Within RPBE//r²SCAN+rVV10, initially bare Si0.5Ge0.5(100), with buckled dimers (p(2×2)), after adsorbing 1.6 HF per nm² (1.23 nm² cell) (remark: one random arrangement of the alloy; r2SCAN+rVV10 missed its lab check on level shifts) is found to have a change in the vacuum level from the unmodified surface, with potentials aligned deep in the slab of 0.36 eV.
the aqueous conversion of [Zn(NH3)(H2O)5]²⁺ (octahedral, singlet) to [Zn(NH3)(H2O)3]²⁺ (tetrahedral, singlet) (balanced by liquid water) was studied in LC-ωPBE-D3(BJ)/SMD//B3LYP-D4 with no outer waters (remark: not checked against measurements), where its ΔG⦵ at 25 °C equals 8.1 kJ/mol.
Ge incorporated on the Hf sublattice in ordered Hf0.5Zr0.5O2 (P-1) (an ordered alloy, with the pure elements as reservoirs) was studied in HSE06 (remark: a hybrid suits this metal reservoir poorly; not checked against measurements), where its ΔHf (EF = E_VBM + Eg/2) equals 7.11 eV, its most stable charge state with the Fermi level at midgap equals 0.00 e, its charge-state +2 formation energy (EF at the VB maximum) equals 5.21 eV, its charge-state 0 formation energy (EF at the VB maximum) equals 7.11 eV and its charge-state -2 formation energy (EF at the VB maximum) equals 14.74 eV.
the gas-phase dissociative electron attachment e⁻ + PHF2 → PHF⁻ + F was studied in ωB97M-V//ωB97X-D3(BJ) (remark: not checked against measurements), where its thermochemical reaction threshold ΔE(0 K) equals 4.20 eV.
The (102) face of Rh2Si (Pnma) (outer planes as cut: Si/Rh/Rh/Rh at depths of 0.0/0.2/0.7/1.1 Å, axes: 5.5 × 3.9 × 7.4 Å) was studied in optB88-vdW//rev-vdW-DF2 (remark: not checked against measurements), where its E_surf (at mid-range chemical potentials) equals 2.60 J/m².
Tetrakis(dimethylamido)hafnium adsorbed on a full inhibitor layer of HCOOH (bound by HCOOH + NH2* → CHO2* + NH3; 4.3 per nm²) on a-Si3N4 with 4.3 NH2/nm² and 4.3 NH/nm² (1.16 nm² cell) was studied in transition-state theory on HSE06-D3(BJ)//r²SCAN+rVV10 (remark: not checked against measurements; one patch of a glass that a learned potential made; the slab has a lower form; with estimated vibrations), where its Arrhenius activation energy of molecular desorption at 250 °C equals 0.97 eV, its log10 k_des (k_des in s⁻¹) for desorption of the intact molecule at 150 °C equals 9.8 and its log10 k_des (k_des in s⁻¹) for desorption of the intact molecule at 250 °C equals 12.1.
Within r²SCAN with semicore states, a Zn atom (bonded to 5 O at 1.96 to 2.31 Å) in amorphous In-Ga-Zn oxide (In:Ga:Zn = 2:1:1) (defect-free, quenched sample 7) (remark: such values missed their lab check; a learned potential made the glass) is found to have a C_Q(⁶⁷Zn) of -21.5 MHz.
the reaction Ru(cymene)(chd)* → Ru(cyclo[C(C(CH3)2)CHCHC(CH3)CHCH])(chd)* + H* on Ru(0001) precovered with 0.6 cymene per nm² (1.59 nm² cell, chd: 1,3-cyclohexadiene, cymene: p-cymene) was studied in harmonic transition-state theory on rev-vdW-DF2 (remark: this method missed its lab check on clean surfaces' barriers; may be too fast, as any rise to the separated fragments isn't counted), where its log10(k1/s⁻¹), forward step, T = 200 °C equals 11.3, its log10(k1/s⁻¹), forward step, T = 300 °C equals 11.6 and its log10(k1/s⁻¹), forward step, T = 400 °C equals 11.8.
Within rev-vdW-DF2, Al-terminated RuAl(100) with one Al atom in the surface plane replaced by W is found to have a z(W) − z(top atoms of clean surface) of 0.00 Å, a displacement Δr of W from its nominal lattice site of 0.00 Å, a shortest W–Ru distance of 2.45 Å, a shortest W–Al distance of 2.88 Å, a Bader charge of the tungsten atom of 0.34 e and a maximum displacement of the host atoms of 0.08 Å.
Within HSE06 (relaxed in HSE06), substitutional N at the O site in a-InGaZnO with In:Ga:Zn = 1:1:2 (remark: a learned potential made the glass; not checked against measurements, and a related check on crystals missed) is found to have a standard deviation over sites of the effective correlation energy U of 0.44 eV.
Within HSE06-D3(BJ)//r²SCAN+rVV10, the reaction SiCl2(g) + Cl* → SiCl3* (insertion in a surface bond) at a surface Si atom that is rebonded to a step on Cl-covered Si(001)-2×1 with rebonded SB steps (4.73 nm² cell) (remark: not checked against measurements) is found to have an energy barrier measured from the adsorbed state of 0.73 eV, a saddle-point energy relative to the separated reactants of -0.17 eV, a barrier for the reverse reaction of 1.98 eV and an energetic span of the reaction path (largest rise from any state to a later one) of 0.73 eV.
NH2⁻ formation from gaseous BH(NH2) by electron-induced ion-pair dissociation, leaving BH⁺ was studied in ωB97M-V//ωB97X-D3(BJ) (remark: not checked against measurements), where its thermochemical reaction threshold ΔE(0 K) equals 14.08 eV.
CH3CC_ad → CH2CC_ad + H_ad on TiSi2(021) (C49 phase, Si termination, axes b > c > a) was studied in rev-vdW-DF2, where its C-H bond length in the transition state (breaking bond) equals 1.61 Å, its TS imaginary mode frequency with a frozen slab (absolute value) equals 835 cm⁻¹, its q_Bader(ads) at the TS equals -2.25 e and its zero-point vibrational energy correction to the forward reaction barrier equals -0.16 eV.
Within B2GP-PLYP-D3(BJ)//ωB97X-D3(BJ), the AlO + H⁻ channel of DEA to gaseous Al(O)H (remark: not checked against measurements) is found to have a thermochemical reaction threshold ΔE(0 K) of 2.70 eV.
B2 LuIr (Pm-3m) (r2SCAN structure) was studied in LAK + Boltzmann transport with a constant mean free path (remark: the same calculation in r2SCAN missed its lab check; the mean Hall coefficient's sign depends on the scattering that is assumed), where its apparent carrier conc. n_Hall at 295 K (from magnitude of avg. RH) equals 10.2 ×10²² cm⁻³ and its ratio of Hall mobility to mean free path (in nm) at 295 K equals 0.274 cm2/V·s.
Within LAK on r²SCAN geometries, germanium-doped 4H-SiC (P6_3mc) with [Ge_Si] = 3.8×10²⁰ cm⁻³ (0.781% of that sublattice) (periodic array of neutral dopants, site beside 4 C (hexagonal), at the undoped r2SCAN lattice, site symmetry 3m, no spin-orbit coupling) (remark: not checked against measurements; another form is close in energy, and other methods may prefer it) is found to have a folding-corrected conduction band slope dE/dk relative to the undoped band's, at the energy one electron per dopant would fill up to of 0.99, a conduction-band unfolding weight at the nominal Fermi energy for one electron per impurity of 100 %, a contribution of germanium orbitals to the conduction band at the hypothetical Fermi surface for one electron per dopant of 0.4 % and a host CB weight on the substitution site before doping (at EF for one electron per dopant) of 0.6 %.